First-principles data

We ran DFT-PBEsol on Ce-doped Pca21 ZrO2, 6.25% of cation sites, with (010)-layered dopants occupying adjacent cation planes in sequence (stress-free, Zr30Ce2O64 cell, uniform polarization reversal through the tetragonal structure) (remark: not checked against measurements) and found that its switching barrier is 32.3 meV per formula unit, its energy of the reversed state relative to the start, with the dopants left in place is -0.1 meV per formula unit and its spontaneous polarization (half the charge switched along c) is 51.7 μC/cm².

When Mg-Ti co-doped wurtzite AlN with 12.5% Mg and 12.5% Ti on the cation sites (stress-free, one quasi-random Al36Mg6Ti6N48 cell, uniform polarization reversal through the layered hexagonal structure) is calculated with r2SCAN+rVV10 (remark: not checked against measurements), the switching barrier is 110.0 meV per formula unit, the energy of the reversed state relative to the start, with the dopants left in place is -3.4 meV per formula unit and the spontaneous polarization (half the charge switched along c) is 126.2 μC/cm².

When w-AlN ((0001) film at +2% biaxial strain, lowest unconstrained path found for polarization reversal in 48 formula units) is calculated with DFT-r2SCAN (remark: not checked against measurements), the switching barrier is 83.9 meV per formula unit.

When Pca2₁ Hf0.5Zr0.5O2 with 6.25% Sc on cation sites and 3.12% F on anion sites (stress-free, one quasi-random Hf15Zr15Sc2O62F2 cell, uniform polarization reversal through the tetragonal structure) is calculated with DFT-PBEsol (remark: not checked against measurements), the switching barrier is 61.8 meV per formula unit, the energy of the reversed state relative to the start, with the dopants left in place is 7.8 meV per formula unit and the spontaneous polarization (half the charge switched along c) is 51.8 μC/cm².

When Pca2₁ HfO2 with La on 3.12% and Nb on 3.12% of the cation sites (stress-free, one quasi-random Hf30LaNbO64 cell, uniform polarization reversal with oxygen crossing the cation planes, through Pbcm) is calculated with HSE06 on r2SCAN+rVV10 geometries (remark: not checked against measurements), the switching barrier is 187.7 meV per formula unit.

We ran DFT (LDA) on polar orthorhombic (Pca21) HfO2 with Ce on 12.5% of the cation sites (stress-free, one quasi-random Hf28Ce4O64 cell, uniform polarization reversal with oxygen crossing the cation planes, through Pbcm) (remark: not checked against measurements) and found that its switching barrier is 161.7 meV per formula unit, its energy of the reversed state relative to the start, with the dopants left in place is -0.3 meV per formula unit and its spontaneous polarization (half the charge switched along c) is 71.6 μC/cm².

When wurtzite Al0.67Sc0.33N with La on 16.7% of the cation sites ((0001) film at +3% biaxial strain, one quasi-random Al24Sc16La8N48 cell, lowest unconstrained path found for polarization reversal in 48 formula units) is calculated with DFT-PBEsol (remark: not checked against measurements), the switching barrier is 21.6 meV per formula unit.

We ran HSE06 on r2SCAN+rVV10 geometries on polar orthorhombic (Pca21) Hf0.5Zr0.5O2 with Sc on 6.25% of the cation sites and compensating vacancies on 1.56% of the O sites ((001) film at 0% biaxial strain, one quasi-random Hf15Zr15Sc2O63 cell, uniform polarization reversal with oxygen crossing the cation planes, through Pbcm) (remark: not checked against measurements) and found that its switching barrier is 179.6 meV per formula unit.

We ran r2SCAN+rVV10 on HfO2 in the polar orthorhombic Pca2_1 structure with Zr replacing 25% of the cations, the dopants filling adjacent (001) cation planes of the polar phase in turn (stress-free, Hf24Zr8O64 cell, uniform polarization reversal through the tetragonal structure) (remark: not checked against measurements) and found that its switching barrier is 73.4 meV per formula unit, its energy of the reversed state relative to the start, with the dopants left in place is 0.0 meV per formula unit and its spontaneous polarization (half the charge switched along c) is 53.8 μC/cm².

We ran DFT-PBEsol on ZrO2:Ge (Pca2₁, Ge on 9.38% of cation sites) (stress-free, one quasi-random Zr29Ge3O64 cell, uniform polarization reversal with oxygen crossing the cation planes, through Pbcm) (remark: not checked against measurements; the polar phase is strongly distorted) and found that its switching barrier is 158.2 meV per formula unit, its energy of the reversed state relative to the start, with the dopants left in place is -0.6 meV per formula unit and its spontaneous polarization (half the charge switched along c) is 81.7 μC/cm².

We ran DFT-PBEsol on wurtzite GaN with Sc on 25% of the cation sites (stress-free, one quasi-random Ga36Sc12N48 cell, uniform polarization reversal through the layered hexagonal structure) (remark: not checked against measurements) and found that its switching barrier is 248.3 meV per formula unit and its energy of the reversed state relative to the start, with the dopants left in place is 1.7 meV per formula unit.

When wurtzite AlN with Zn on 8.33% of the cation sites and Si on 8.33% of the cation sites ((0001) film at +3% biaxial strain, one quasi-random Al40Zn4Si4N48 cell, uniform polarization reversal through the layered hexagonal structure) is calculated with DFT (LDA) (remark: not checked against measurements), the switching barrier is 216.3 meV per formula unit, the energy of the reversed state relative to the start, with the dopants left in place is 0.8 meV per formula unit and the spontaneous polarization (half the charge switched along c) is 123.0 μC/cm².